Calculated properties

DFT (r2SCAN) gives AgMgRbTe₂ (space group I-4m2) (remark: doubtful: two programs disagree under PBEsol) a hole effective mass (harmonic mean over directions) of 0.904 m₀.